Simulation summary

monoclinic hafnium dioxide, Ta–Sc complex (Ta<sub>Hf</sub>–Sc<sub>Hf</sub>), charge -1, spin 1/2, about C1 symmetry, nucleus: Ta with 7 O at 2.01 to 2.24 Å, part of the defect and with the most spin by PBEsol on HSE06 geometries -> net spin on the atom (in its Voronoi cell) 0.546 electrons
4H-carborundum [P6<sub>3</sub>mc], pair made of a vanadium substitutional on Si and a Sc substitutional on Si, 4H polytype, charge +1, spin 1/2, on the quasi-cubic site of Si and the quasi-cubic site of Si, about C1 symmetry, nucleus: V with 4 C at 1.83 to 1.93 Å, part of the defect, 5.13 Å from the atom with the most spin by hybrid DFT (HSE06) -> net spin on the atom (in its Voronoi cell) -0.005 electrons, net d spin on the atom (in its PAW sphere) -0.005 electrons